When a shorted capacitor of polar (Pca21) Hf0.5Zr0.5O2 (001) between W(110) electrodes (8 cation planes thick, ordered alloy, bcc W strained to fit the film, abrupt single-domain model, polarization counted from cubic fluorite, with 1/6 O added for each outermost cation at its top interface, polarized away from the top interface) is calculated with RPBE on r2SCAN+rVV10 geometries (remark: not checked against measurements), the out-of-plane electric field in the film (negative if it opposes the polarization) is 1.5 MV/cm.
When a capacitor stack at 0 V (film: wurtzite Al0.67Sc0.33N (0001), both electrodes: B-terminated TiB2 (0001)) (8 cation monolayers, alloy ordered with zigzag chains of the minor cation, misfit taken up by straining the AlB2-type TiB2, atomically abrupt interfaces, no domain walls) is calculated with LDA on r2SCAN+rVV10 geometries (remark: not checked against measurements; the electrode is strained by up to 6.8%; an electrode reconstructed), the out-of-plane electric field in the film (negative if it opposes the polarization) is 7.3 MV/cm.
We ran RPBE on r2SCAN+rVV10 geometries on a short-circuited capacitor of tetragonal P4mm PbTiO3(001) with Ru-terminated RuAl(001) electrodes (abrupt interfaces, CsCl-type RuAl strained to match a single-domain, PbO-terminated film of 17 cation planes) (remark: not checked against measurements; the electrode is strained by up to 8.0%) and found that its out-of-plane electric field in the film (negative if it opposes the polarization) is 0.4 MV/cm.
We ran RPBE on r2SCAN+rVV10 geometries on a shorted MIM capacitor with Mo(110) electrodes and a tetragonal (P42/nmc) ZrO2(100) dielectric (8 cation planes thick, clamped to the polar phase's lattice, pseudocubic indices, fourfold axis in the plane along the polar phase's long axis, bcc Mo strained to fit the film, abrupt single-domain model) (remark: not checked against measurements) and found that its out-of-plane electric field in the film (magnitude) is 0.0 MV/cm.
We ran PBEsol on r2SCAN+rVV10 geometries on a ferroelectric Pca2_1 Hf0.5Zr0.5O2(001) film sandwiched between Mo(110) electrodes under short-circuit conditions (8 cation planes thick, ordered alloy, bcc Mo strained to fit the film, abrupt single-domain model, polarization counted from cubic fluorite, with 1/2 O removed and 1/2 N added for each outermost cation at its top interface, polarized toward the top interface) (remark: not checked against measurements) and found that its out-of-plane electric field in the film (negative if it opposes the polarization) is -1.3 MV/cm.
We ran PBEsol on r2SCAN+rVV10 geometries on a short-circuited metal-insulator-metal stack of hexagonal wurtzite Al0.67Sc0.33N(0001) with SrO-terminated SrMoO3(001) on both sides (8 cation planes thick, ordered alloy with zigzag chains of the rarer cation, cubic perovskite SrMoO3 strained to fit the film, abrupt single-domain model) (remark: not checked against measurements; an electrode reconstructed; sensitive to spin; carriers spilled into the film in r2SCAN+rVV10, so barriers and fields reflect a pinned band edge, not the interface) and found that its out-of-plane electric field in the film (negative if it opposes the polarization) is -14.0 MV/cm.
We ran RPBE on r2SCAN+rVV10 geometries on a short-circuited metal-ferroelectric-metal capacitor of P4mm BaTiO3(001) with SrO-terminated SrRuO3(001) as the metal (17 cation-containing layers, TiO2 facing the electrodes, film at -2.2% equibiaxial strain, cubic SrRuO3 perovskite strained into registry with it, atomically abrupt, monodomain) (remark: not checked against measurements; sensitive to spin; a band edge is near the Fermi level in r2SCAN+rVV10, so carriers may spill into the film) and found that its out-of-plane electric field in the film (negative if it opposes the polarization) is -3.5 MV/cm.
We ran RPBE on r2SCAN+rVV10 geometries on (0001)-oriented wurtzite AlN between shorted (001)-oriented aluminum electrodes (idealized single-domain stack with sharp interfaces, film of 8 cation planes, its in-plane lattice imposed on cubic close-packed Al) (remark: not checked against measurements; an electrode reconstructed) and found that its out-of-plane electric field in the film (negative if it opposes the polarization) is 0.2 MV/cm.
When a TiC(001)/P4mm-KNbO3(001)/TiC(001) capacitor under short-circuit boundary conditions (17 cation planes thick, ending in KO, rock-salt TiC strained to fit the film, abrupt single-domain model) is calculated with LDA on r2SCAN+rVV10 geometries (remark: not checked against measurements; the electrode is strained by up to 8.1%; sensitive to the k-mesh; carriers spilled into the film in r2SCAN+rVV10, so barriers and fields reflect a pinned band edge, not the interface), the out-of-plane electric field in the film (negative if it opposes the polarization) is -1.9 MV/cm.
We ran PBEsol in Quantum ESPRESSO on r2SCAN+rVV10 geometries on (0001)-oriented wurtzite Al0.67Sc0.33N between shorted (111)-oriented aluminum electrodes (sharp-interface monodomain model, 8 cation planes, ordered supercell with zigzag minority-cation chains, Al (fcc, Fm-3m) strained to the film's in-plane cell) (remark: not checked against measurements; an electrode reconstructed) and found that its out-of-plane electric field in the film (negative if it opposes the polarization) is 0.8 MV/cm.
When a shorted capacitor of polar (Pca21) HfO2 (001) between Ir(111) electrodes (8 cation planes thick, fcc Ir strained to fit the film, abrupt single-domain model, polarization counted from cubic fluorite) is calculated with TASK on r2SCAN+rVV10 geometries (remark: not checked against measurements; the electrode is strained by up to 6.4%), the out-of-plane electric field in the film (negative if it opposes the polarization) is 0.5 MV/cm.
When a short-circuited metal-ferroelectric-metal capacitor of P4mm KNbO3(001) with IrO2-terminated SrIrO3(001) as the metal (ferroelectric thickness 17 cation layers, KO terminal planes, cubic perovskite SrIrO3 contacts strained to match the film, ideally abrupt interfaces, one domain) is calculated with RPBE on r2SCAN+rVV10 geometries (remark: not checked against measurements; sensitive to spin; a band edge may be pinned at the Fermi level), the out-of-plane electric field in the film (negative if it opposes the polarization) is -2.7 MV/cm.
We ran LDA on r2SCAN+rVV10 geometries on a short-circuited MoN(0001)/HfO2(111)/MoN(0001) capacitor with a polar Pca2_1 film and N-terminated electrodes (film: 6 cation layers, single domain, electrodes: NiAs-type MoN strained to film, interfaces: abrupt, polarization reference: cubic fluorite) (remark: not checked against measurements; the electrode is strained by up to 5.9%; an electrode reconstructed) and found that its out-of-plane electric field in the film (negative if it opposes the polarization) is -1.2 MV/cm.
We ran LDA on r2SCAN+rVV10 geometries on a wurtzite Al0.67Sc0.33N(0001) film sandwiched between Ti-terminated TiN(111) electrodes under short-circuit conditions (8 cation planes thick, ordered alloy with zigzag chains of the rarer cation, at +2% biaxial strain, rock-salt TiN strained to fit the film, abrupt single-domain model) (remark: not checked against measurements; a band edge may be pinned at the Fermi level) and found that its out-of-plane electric field in the film (negative if it opposes the polarization) is 5.3 MV/cm.
We ran RPBE on r2SCAN+rVV10 geometries on a short-circuited capacitor of tetragonal P4mm BaTiO3(001) with Co-terminated CoAl(001) electrodes (16 cation planes thick, ending in TiO2 below and BaO above, CsCl-type CoAl strained to fit the film, abrupt single-domain model, polarized away from the top interface) (remark: not checked against measurements; sensitive to spin; carriers spilled into the film in r2SCAN+rVV10, so barriers and fields reflect a pinned band edge, not the interface) and found that its out-of-plane electric field in the film (negative if it opposes the polarization) is -1.9 MV/cm.
We ran r2SCAN+rVV10 on a ferroelectric Pca2_1 Hf0.5Zr0.5O2(111) film sandwiched between Ru(0001) electrodes under short-circuit conditions (6 cation planes thick, ordered alloy, hcp Ru strained to fit the film, abrupt single-domain model, polarization counted from cubic fluorite, with Ta in place of all the outermost cations and 1/2 O added for each outermost cation at its top interface, polarized away from the top interface) (remark: not checked against measurements) and found that its out-of-plane electric field in the film (negative if it opposes the polarization) is 5.9 MV/cm.